InAlP2 (P-4m2), Sn on In's site; HSE06; nearest-neighbour Sn–P distance, charge state 0: 2.56 Å; tin displacement from the lattice site in the 0 charge state: 0.01 Å; nearest-neighbour Sn–P distance, charge state -1: 2.55 Å; tin displacement from the lattice site in the -1 charge state: 0.94 Å